Simulation summary

* TaPt3 [Pm-3m]: r2SCAN K0 282 GPa
* YScInN3 [P3m1]: PBEsol K0 185 GPa
* ordered Hf0.5Ti0.5IrSi2 [Pm]: PET-MAD-S 1.6 (machine-learned potential) K0 127 GPa
* ordered MgBr1.5I0.5 [P3m1]: PBE+D3(BJ) K0 20 GPa